{"compound": "Ge dangling bond with three Ge back-bonds in the near-interface region of Ge(001) covered by GeO2", "system": "in the germanium, 1.5 Å away from interface 2", "method": "HSE06", "remark": "one site in one model; one charge is only metastable; this method failed its lab check on Si and SiC", "+1/0 trap level above the germanium valence band edge [eV]": -0.50, "E_CBM(Ge) − ε(+1/0) [eV]": 1.16, "E(+1/0) − E_V, with E_V of amorphous GeO2 [eV]": 2.67, "(+1/0) charge transition level below the CBM of amorphous GeO2 [eV]": 2.51}
{"compound": "Ge dangling bond with three Ge back-bonds in the near-interface region of Ge(001) covered by HfO2", "system": "0.6 Å deep in Ge, interface 2, bottom Ge(001)/HfO2 interface", "method": "HISS", "remark": "one site in one model; the same calculation in HSE06 failed its lab check on Si and SiC", "0/-1 trap level above the germanium valence band edge [eV]": 0.25}
{"compound": "a Ge dangling bond (backed by three Ge) with N in place of the Ge near the interface of Al2O3 on Ge(001)", "system": "0.3 Å into the Ge from interface 1, the upper (001) face of Ge against Al2O3", "method": "HISS", "remark": "one site in one model; one charge is only metastable; the same calculation in HSE06 missed its lab check", "+1/0 trap level above the germanium valence band edge [eV]": -0.06, "-1/-2 trap level above the germanium valence band edge [eV]": 1.03}